DFT results

Task: estimate the r2SCAN+rVV10 result for a single Mn atom on freestanding graphene containing a 21.8° tilt grain boundary composed of 5-7 rings (landing site, 96 atoms in the sheet supercell).
Answer: Φ (atom side) 4.06 eV

Task: estimate the rev-vdW-DF2 on r2SCAN+rVV10 geometries result for the reaction Zr-O + H2O → Zr-OH + H-O of one molecule with one Zr-O bond in ZrO₂ in non-crystalline form (one bond selected for low E_product, r = 1.96 Å, θ(Zr–O–Zr) = 146°, nearest neighbors of attacked Zr: 6 O, of leaving O: 2 Zr) (remark: the same calculation in r2SCAN+rVV10 missed its lab check on reaction energies; a learned potential made the glass; other bonds change too; the search is unsure in glasses with a metal; the attacked bond doesn't fully break).
Answer: ΔE_rxn (vs. free molecule + empty glass, negative = favourable) -1.05 eV